First-principles data

| formula | symmetry | theory | C 2p electron count per atom (filled states) | centre of gravity of the occupied C 2p states with respect to the top of the valence band [eV] | H 1s electron count per atom (filled states) | centre of gravity of the occupied H 1s states with respect to the top of the valence band [eV] | O 2p electron count per atom (filled states) | centre of gravity of the occupied O 2p states with respect to the top of the valence band [eV] |
|---|---|---|---|---|---|---|---|---|
| C<sub>18</sub>H<sub>15</sub>IO | P2<sub>1</sub> | r2SCAN+rVV10 | 2.9 | -4.36 | 0.7 | -5.30 | 4.4 | -3.52 |